compound	space group	theory	field gradient Vzz (N) [×10²¹ V/m²]	field gradient's asymmetry (N)	quadrupole coupling size (N) [MHz]	highest NQR line (N) [MHz]
CoFe₂NPt	P4/mmm, #123	r2SCAN	-0.66	0.00	0.326	0.244